r²SCAN gives an O atom (bonded to 1 In and 2 Ga; 2.57 Å from the defect) at an O vacancy holding two H (charge 0; as two H on metals; the missing O was bonded to 2 Ga and 1 Zn; nearest metals Ga at 1.7 Å, Ga at 1.9 Å, Zn at 3.4 Å, In at 3.9 Å and Ga at 4.1 Å) in InGaZnO4 (amorphous, low density, 5.24 g/cm³) (remark: such values missed their lab check; a learned potential made the glass) a ¹⁷O NMR quadrupolar coupling parameter C_Q of 6.12 MHz and a quadrupolar asymmetry parameter ηQ of 0.47.